## NbPtCuNi3 (space group R3m)
LDA results
remark: doubtful: it includes the strain energy of another functional's geometry
energy of formation: -0.33 eV/atom

## Ta2TiGe6 (space group No. 21)
LDA results
remark: doubtful: it includes the strain energy of another functional's geometry
energy of formation: -0.37 eV/atom

## ZnCd4SeTe4 (space group No. 119)
HSE06 results
energy of formation: -0.62 eV/atom

## GaIn4AlP4As2 (space group No. 8)
PBEsol results
energy of formation: -0.26 eV/atom

## SnSiGe2C4 (space group No. 24)
r²SCAN results
energy of formation: 0.29 eV/atom

## Sc3SiC (space group No. 221)
HSE06 results
energy of formation: -0.80 eV/atom

## AuNi (space group No. 129)
PBEsol results
energy of formation: 0.08 eV/atom

## AlCuPd2 (space group No. 139)
PBEsol results
energy of formation: -0.65 eV/atom

## Mo2Sb3 (space group No. 12)
PET-MAD-S 1.6 (machine-learned potential) results
energy of formation: 0.04 eV/atom

## PdPtNi2Si2 (space group P21/m)
r²SCAN results
energy of formation: -0.66 eV/atom

## WMoNbTaSe8 (space group No. 6)
HSE06+D3(BJ) results
remark: doubtful: it includes the strain energy of another functional's geometry
energy of formation: -0.80 eV/atom

## Sn2SiSe3S (space group No. 8)
HSE06 results
energy of formation: -0.44 eV/atom

## Tl2TeCl4Br2 (space group No. 87)
PBEsol results
energy of formation: -0.81 eV/atom

## Hg2MgS3 (space group No. 44)
LDA results
energy of formation: -0.65 eV/atom

## Sn2Pb4Te5Se (space group No. 12)
WC results
remark: doubtful: it includes the strain energy of another functional's geometry
energy of formation: -0.40 eV/atom

## CaZnGe (space group P63/mmc)
HSE06 results
remark: doubtful: it includes the strain energy of another functional's geometry
energy of formation: -0.56 eV/atom